At the DFT (LDA) level, the point defect N_S (site 2 of 3) in Cd2Zn2S3Se (space group #156) (1 out of 12) (remark: doubtful: it includes the strain energy of another functional's geometry) shows a ΔE_sub of 2.52 eV.